reaction I2* → 2 I* on Ni-terminated δ-Ni2Si(100) (axes b < a < c) by rev-vdW-DF2 (remark: the saddle is mainly another motion than the bond's breaking; a reactant or product has no intact minimum) → I-I distance in the transition state (breaking bond) 2.97 Å, magnitude of the transition state's imaginary frequency (rigid slab) 13 cm-1, net Bader charge on the adsorbate in the transition state -0.26 e
the reaction I2* → 2 I* on Si-terminated TaSi2(10-12) by rev-vdW-DF2 (remark: the saddle is mainly another motion than the bond's breaking) → I-I distance in the transition state (breaking bond) 3.04 Å, magnitude of the transition state's imaginary frequency (rigid slab) 12 cm-1, net Bader charge on the adsorbate in the transition state -0.41 e, zero-point correction to the forward barrier 0.00 eV